DFT results

Calculations on a (010)-oriented surface of ordered PbS₀.₂Se₀.₆Te₀.₂ (space group Cm) (4.3 Å film) with PET-OMAD-S (machine-learned potential) yield a γ_surf of 0.26 J/m².

Calculations on a (100)-oriented surface of high-temperature BaGeO₃ (6.8 Å film) with SevenNet-l3i5 (machine-learned potential) yield a γ_surf of 0.54 J/m².

With PET-MAD-S 1.6 (machine-learned potential), we obtain for a (101)-oriented surface of δ′-NTi₂ (7.4 Å film) a γ_surf of 2.55 J/m².

With r2SCAN meta-GGA, we obtain for a (110)-oriented surface of Cs₂Sb (space group Pnma) (8.8 Å film) a γ_surf of 0.27 J/m².

With GGA-PBEsol, we obtain for a (101̄1)-oriented surface of Ba₄InZn₂ (space group R3̄m) (14.6 Å film) a γ_surf of 0.48 J/m².

With MACE-MPA-0+D3(BJ) (machine-learned potential), we obtain for a (100)-oriented surface of CaClInO₂ (space group C2/m) (16.2 Å film) a γ_surf of 0.85 J/m².

With BEEF-vdW, we obtain for the (010) surface of Au3In5Sb (space group Imm2) (20.9 Å film) a γ_surf of 0.45 J/m².

Calculations on a (100)-oriented surface of Ir₅Ti (space group Cmmm) (7.6 Å film) with PET-OMAD-S (machine-learned potential) yield a γ_surf of 3.06 J/m².

With MACE-MPA-0 (machine-learned potential), we obtain for a (112̄0)-oriented surface of ordered In₀.₂₅Al₀.₇₅As₀.₅Sb₀.₅ (space group P3m1) (10.6 Å film) a γ_surf of 0.35 J/m².

With MS1, we obtain for a (110)-oriented surface of Ag₅Ga₄ (space group I4/mmm) (14.0 Å film) (remark: doubtful: it includes the strain energy of another functional's geometry) a γ_surf of 0.52 J/m².

Calculations on the (11-20) surface of Cs2LiIrBr6 (space group P-3m1) (7.4 Å film) with GGA-PBEsol yield a γ_surf of 0.14 J/m².

Calculations on a (110)-oriented surface of Al₄ScY₃ (space group P4/mmm) (7.4 Å film) with r²SCAN+D3(BJ)-ATM yield a γ_surf of 1.39 J/m².

With GGA-PBEsol, we obtain for a (100)-oriented surface of GaNO₂Zn₂ (space group Cmc2₁) (14.4 Å film) a γ_surf of 0.86 J/m².

Calculations on a (112̄0)-oriented surface of BaO₃Pd (space group P6₃mc) (8.5 Å film) with HSE06 hybrid DFT yield a γ_surf of 0.74 J/m².

With HSE06 hybrid DFT, we obtain for a (010)-oriented surface of GeNiV (space group P2₁/m) (6.1 Å film) (remark: doubtful: it includes the strain energy of another functional's geometry) a γ_surf of 2.23 J/m².

Calculations on a (110)-oriented surface of Ir₈V (space group I4/mmm) (11.4 Å film) with MACE-MPA-0 (machine-learned potential) yield a γ_surf of 2.53 J/m².